First-principles data

compound	space group	case	experiment	theory	remark	result
cubic GaGe	No. 216	on the lattice of SnGe	-	PBE	without LO-TO splitting	highest zone-center phonon frequency 127 cm-1
monoclinic Pt3Pd2Ni3Si4	No. 6	-	-	PBE	-	formation energy -0.60 eV/atom
hexagonal CaHfAu10	No. 191	-	-	PBEsol	-	density of states within about 0.4 eV of the Fermi level 0.472 states/eV per atom
monoclinic InSe	No. 12	-	InSe (phase not stated): band gap 1.3 eV (298 K, direct, bulk)	PBE+D3(BJ)	-	computed band gap 0.59 eV
monoclinic GaAl2	No. 15	at 4 GPa	-	PET-OMAD-S (machine-learned potential)	-	volume 15.7 Å³/atom
monoclinic Ta5WN3	No. 8	-	-	r2SCAN	-	formation energy -0.88 eV/atom
rhombohedral NaAlNBr	No. 160	at 1 GPa	-	PBEsol	-	change in volume -5.911 %
hexagonal Mn3Rh2Al3	No. 187	-	-	PBE	-	density 6.130 g/cm³; mean distance to the nearest neighbour 2.514 Å; lattice constant a 4.249 Å; lattice constant c 7.822 Å; mean distance from the Rh site to its 11 nearest neighbours 2.661 Å
monoclinic Ag7In3	No. 5	-	-	PET-OMat-S (machine-learned potential)	-	formation energy -0.05 eV/atom
hexagonal TaMoS2Se2	No. 187	-1.2% biaxial strain in the (0001) plane	-	PBE+D3(BJ)	without LO-TO splitting	highest zone-center phonon frequency 393 cm-1
trigonal PtSnS3Se	No. 156	-	-	PBE+D3(BJ)	-	density 6.395 g/cm³; mean distance to the nearest neighbour 2.510 Å; lattice constant a 3.645 Å; lattice constant c 11.04 Å; mean distance from the Pt site to its 6 nearest neighbours 2.410 Å
trigonal Ge5Si7	No. 156	-	-	PBEsol	doubtful: the gap is so narrow that the bands may be inverted	mean electron effective mass 0.24 m_e